1. an adatom of F on free-standing monolayer WSe2 (2H) under 2% biaxial tension: rev-vdW-DF2 (remark: not checked against measurements) E_form (neutral, from F2 gas) -0.74 eV
2. F adatom on freestanding 1L-WS2 (2H, biaxial strain ε = +2%): DFT-HSE06 (remark: not checked against measurements) E_form (neutral, from F2 gas) -0.21 eV